Simulation summary

WTi in Pm3̄m, -1.2% [111] uniaxial strain
functional: EAM (force field)
volume: 16.5 Å³ per atom

TaVO₄ in I4₁md, ε_biax = +2% in the (001) plane
functional: PBEsol
total magnetic moment per atom: 0.33 μB per atom